Computed values

Compound, Case, Method, Remark, Result
surface reaction H₂_ads + O_ads → OH_ads + H_ads on Ru(10-15), -, r²SCAN+rVV10//rev-vdW-DF2, the same calculation in rev-vdW-DF2 missed its lab check, barrier height from the separately adsorbed reactants 0.95 eV
CrB-type SiY, "DFT-r2SCAN optimised structure, c_0 < a_0 < b_0", LAK + Boltzmann transport with a constant relaxation time, the same calculation in r2SCAN missed its lab check on Hall coefficients for a constant mean free path; so anisotropic that a polycrystal's value can lie far from the mean, "normal Hall coefficient at 295 K (low field along a, negative for n-type conduction) 0.965 ×10⁻¹⁰ m³/C; ordinary Hall effect (OHE) coefficient in a weak b-axis magnetic field at 295 K (negative for electrons) 7.69 ×10⁻¹⁰ m³/C; ordinary Hall coefficient R_0 in the low-field limit (T = 295 K, H ∥ c, negative for electrons) 4.84 ×10⁻¹⁰ m³/C; directionally averaged low-field Hall coefficient R_0 at T = 295 K 4.50 ×10⁻¹⁰ m³/C"
amorphous In2O3, "In atom (bonded to 6 O at 2.11 to 2.56 Å), defect-free, quenched sample 1", DFT-r2SCAN, "such values missed their lab check, which had only other elements; a learned potential made the glass", ¹¹⁵In NQCC (C_Q) -212 MHz; asymmetry parameter of the nuclear quadrupole interaction 0.63
gas-phase TS connecting the reactants WCl₅ and cyclo[CH₂SiH₂CH₂SiH₂] with the product W(CH₂SiH₂CH₂SiH₂Cl)Cl₄, doublet path; second reactant: a molecular model of a carbosilane ring of two Si; surface modeled: a low-k organosilicate, ωB97X-V, -, d(Si–Cl) of the forming bond 2.90 angstrom; Mayer bond order of the developing silicon–chlorine bond 0.16